DFT results

Within r2SCAN meta-GGA, cubic Nb<sub>3</sub>Ta(110) surface in Fm-3m, no. 225 is found to have a work function of 4.63 eV.